Simulation summary

Q: What does rev-vdW-DF2 give for InZrY2N [#123]?
A: The E_f is -1.0 eV per atom.

Task: estimate the MS1 result for CaPbS2 [C2/m].
Answer: E_f -1.4 eV per atom

Q: What does OFR2 give for AlGa4ScAs6 [#156]?
A: The E_f is -0.5 eV per atom.

Task: estimate the MACE-MPA-0 (machine-learned potential) result for monoclinic ZrO2.
Answer: E_f -3.5 eV per atom
Measurements on ZrO2 (P21/c) find a formation enthalpy of -261.5 kcal/mol (monoclinic, 298 K).

Q: What does HSE06 hybrid DFT give for Si3CSn2 [Imm2]?
A: The E_f is 0.5 eV per atom.

Q: What does WC give for VLiNaKS4 [#82]?
A: The E_f is -1.2 eV per atom.

Task: estimate the HSE06 hybrid DFT result for IrNa4O4 [#12].
Answer: E_f -1.2 eV per atom

Q: What does PET-OMAD-S+D3(BJ) (machine-learned potential) give for Ga4S4TeSe [Imm2]?
A: The E_f is -0.6 eV per atom.

Q: What does LAK give for PdTa [#129]?
A: The E_f is -0.3 eV per atom.

Task: estimate the rev-vdW-DF2 result for Bi2Sb2SeSTe4 [P2/m] (remark: doubtful: it includes the strain energy of another functional's geometry).
Answer: E_f -0.3 eV per atom

Q: What does r²SCAN+SOC give for TiHf3CN3 [#99] (remark: doubtful: it includes the strain energy of another functional's geometry)?
A: The E_f is -1.7 eV per atom.

Task: estimate the r²SCAN+rVV10 result for Hf2Ti3NbN6 [P-3m1].
Answer: E_f -1.9 eV per atom

Task: estimate the DFT (PBEsol) result for GaIn2N2As [#156].
Answer: E_f 0.0 eV per atom

Task: estimate the MS-PBEl result for NiAs-type BaO.
Answer: E_f -2.5 eV per atom
As measured, BaO (Fm-3m) has a formation enthalpy of -553.5 kJ/mol.

Task: estimate the HSE06 hybrid DFT result for Pd5SiP [P4/mmm].
Answer: E_f -0.6 eV per atom

Task: estimate the HSE06 hybrid DFT result for LaTiGaGe2 [I-4m2] (remark: doubtful: it includes the strain energy of another functional's geometry).
Answer: E_f -0.6 eV per atom

Task: estimate the DFT-LDA result for MoNbN2 [#26] (remark: doubtful: it includes the strain energy of another functional's geometry).
Answer: E_f -1.4 eV per atom

Q: What does TPSS give for Zr3CN2 [#8] (remark: doubtful: it includes the strain energy of another functional's geometry)?
A: The E_f is -1.1 eV per atom.

Task: estimate the r2SCAN meta-GGA result for Ga2B4N3P3 [#21].
Answer: E_f -0.3 eV per atom

Task: estimate the MACE-MPA-0 (machine-learned potential) result for FePtNi [I4mm].
Answer: E_f -0.1 eV per atom

Task: estimate the DFT (PBEsol) result for GaSc3LuN5 [#160].
Answer: E_f -1.6 eV per atom

Q: What does DFT-LDA give for Ti3IrAgIn3 [P-6]?
A: The E_f is -0.4 eV per atom.

Task: estimate the MS-PBEl result for PtTa2 [#140].
Answer: E_f -0.5 eV per atom

Task: estimate the MACE-MPA-0 (machine-learned potential) result for Zn2AuHf [#225].
Answer: E_f -0.2 eV per atom